At the rev-vdW-DF2 level, O transfer to the surface (HCO* → CH* + O*) on the Si-terminated Mo3Si(110) slab with a preadsorbed C layer of 11.1 atoms nm⁻² (surface cell area 1.35 nm²) (remark: this method missed its lab check on clean surfaces' barriers; the surface itself rearranges; the layer rearranges into a lower form than its reference; the layer has a lower arrangement that the search missed; counts from the reactant's rearranged layer; may include a further rebuilding of the surface) shows an Ea from the adsorbed reactant of 0.98 eV. At the PBEsol level, zinc- and tin-codoped wurtzite GaN, with 4.17% and 4.17% of cation sites occupied, respectively (stress-free, single Ga44Zn2Sn2N48 special quasirandom structure, lowest-barrier path found without constraints for polarization reversal in 48 formula units) (remark: not checked against measurements) shows a transition-state energy for polarization switching, relative to the initial polar state of 108.1 meV per formula unit. At the RPBE//rev-vdW-DF2 level, the reaction Ru(dmpd)2* → Ru(dmpd)* + dmpd* on Ru(10-15) precovered with 1.2 dmpd per nm² (1.69 nm² cell, dmpd: 2,4-dimethylpentadienyl) (remark: a lower path may have been missed; the saddle is mainly another motion than the bond's breaking; DFT didn't follow the whole path) shows a transition-state level on the energy profile, with the gas-phase reactant as zero of 1.11 eV. According to r2SCAN on r2SCAN+rVV10 geometries, a surface W atom (bonded to 10 W, and to N of the adsorbate; 0.1 Å above the adsorbate-free surface's top heavy atom; one of 3 alike) beside intact adsorbed N2O on bare W(110) (coverage 0.88 per nm²) (remark: at best metastable, as a reacted form is lower) has a ground-state Bader charge of W of 0.27 e, a final-state partial charge on W from Bader analysis, including the charge of the core hole of -0.29 e and a highest minus lowest initial-state W 4f7/2 core-level shift (CLS) among like atoms of 0.18 eV. At the transition-state theory on RPBE//r2SCAN+rVV10 level, the etch step (*N)2(*NH)Si(NH2) + HF(g) + HF(g) → (*N)2(*NH)SiF + HF(g) + NH3(g) (HF replacing NH2, with a second HF as the proton's relay) on β-Si3N4(0001) surface with 6.0 NH2 and 6.0 NH groups per nm² (1.50 nm² surface cell) (remark: r2SCAN+rVV10 missed its lab check on barriers; a higher saddle may lie on the way; the saddle covers only a later part of the step) shows a log10 k (k in s⁻¹) at 25 °C, starting from the adsorbed state of -10.3, a log10 k (k in s⁻¹) at 250 °C, starting from the adsorbed state of -0.4 and a log10 k (k in s⁻¹) at 600 °C, starting from the adsorbed state of 4.9. At the r2SCAN ΔSCF on r2SCAN+rVV10 geometries level, a surface Ti atom (bonded to 7 Si, and to 5 C of the adsorbate; 0.5 Å above the adsorbate-free surface's top heavy atom) beside reacted HfCp(NMe2)3 (split into C6H18HfN3 (on Si and Ti) and C5H5 (on Ti)) on pristine C54 TiSi2(001) (coverage 0.64 × 10¹⁴ cm⁻²) (remark: its lab check passed, but had no case like this; the thin slab distorts; the surface is metastable, as it has a lower form; other products may be lower) shows a Ti 2p3/2 CLS relative to the substrate component of 0.82 eV, a Ti 2p3/2 CLS in the initial-state approximation, relative to the substrate peak of 1.22 eV and a final-state component of the Ti 2p3/2 CLS (referenced to the substrate line) of -0.40 eV. According to r2SCAN, O-site F in cubic yttrium oxide in No. 206 (spin-polarized, total moment 1 μB at charge state 0 and 0 μB at charge state -1, not the lowest-energy structure but a metastable one at charge state -1) (remark: a lower electronic state was found; one charge would lose its carrier to a band; such values missed their lab check) has an E_rel (q = 0, from the q = -1 geometry) of 0.80 eV, a SHR in charge state 0, from the geometry of charge state -1 of 19, an effective phonon energy at charge 0, 0/-1 configuration coordinate of 33 meV, an E_rel (q = -1, from the q = 0 geometry) of 0.58 eV, a SHR in charge state -1, from the geometry of charge state 0 of 14 and an effective phonon energy at charge -1, 0/-1 configuration coordinate of 29 meV. According to rev-vdW-DF2, an ordered monolayer of the carboxylic acid C7H5F9O2 (R-COOH → RCOO* + ½ H2, R = 1H,1H,2H,2H-perfluorohexyl) on Cu(100) (clean surface) (remark: not checked against measurements; a small difference, which magnifies errors) has a differential reaction energy per molecule from 2.25 to 2.63 molecules/nm² (negative = favorable) of -1.2 eV and a differential reaction energy per molecule from 2.63 to 3.16 molecules/nm² (negative = favorable) of -1.2 eV. According to r2SCAN+rVV10, the etch step HCl(g) → Cl (on 1 Hf) + H (on 1 O), with the surface's H-O formed, and O-H parted (HCl splitting its H-Cl bond, starting over Hf and O) on hydroxylated (-111)-oriented monoclinic HfO2 bearing 2.3 terminal hydroxyls and 2.3 bridging hydroxyls (OH) per nm² (1.31 nm² surface cell) (remark: not checked against measurements) has an adsorption energy E_ads prior to reaction, with negative values for exothermic adsorption of -0.61 eV and a reaction energy from the separated reactants to the product of -1.68 eV. According to DD-PBE0 + transition-state theory with r2SCAN prefactors, interstitial H in amorphous InGaZnO4 (168-atom sample no. 2) (remark: a learned potential made the glass; the activation energy is too high, to judge by measurements) has a log10 of the pre-exponential factor of the diffusion coefficient in cm²/s, q = +1, from 100 to 400 °C of -2.1. At the r2SCAN level, Ga-site Rh in luzonite Ga3AlAs4 (ordered alloy) (remark: this charge state isn't settled) shows a rhodium Bader net charge at a total defect charge of 0 of -0.02 e and a rhodium Bader net charge at a total defect charge of -1 of 0.00 e. According to PBEsol + Kubo-Greenwood, amorphous Ru48Al12O40 (melt-quenched, atoms at rest) (remark: the same calculation in r2SCAN missed its lab check on glasses; the true value may be far higher, owing to localization; its elements have begun to separate, so it may depend on the cell's size; a learned potential made the glass) has a residual resistivity ρ0 of 291 μΩ cm.